First-principles data

1. diamond cubic Si (Fd-3m), Te on Si's site next to a vacancy of Si, charge -1, spin 1/2, about Cs symmetry, nucleus: Si with 4 Si at 2.36 to 2.39 Å, 4.05 Å from the atom with the most spin, mean of 2 alike: PBEsol on HSE06 geometries local spin population from Voronoi analysis 0.027 electrons
2. carbon–technetium neutral-atom pair in isolation, lowest state found, E(AB) − E(A) − E(B): scalar-relativistic CCSD(T) (remark: not checked against measurements) pair interaction energy at an interatomic distance of 1 Å 28.95 eV, pair interaction energy at an interatomic distance of 1.1 Å 13.62 eV, pair interaction energy at an interatomic distance of 1.2 Å 4.758 eV, pair interaction energy at an interatomic distance of 1.3 Å -0.445 eV, pair interaction energy at an interatomic distance of 1.4 Å -3.436 eV